Computed values

1. silicon dioxide (Fddd, orthorhombic), ε_[100] = +1%, uniaxial: SevenNet-l3i5 (machine-learned potential) E_strain 0.551 meV per atom, uniaxial stress σ (positive in tension) 1.271 GPa
2. BaSb₂ (P6/mmm, hexagonal): PBE+D3 Debye temperature from elastic constants 133.5 K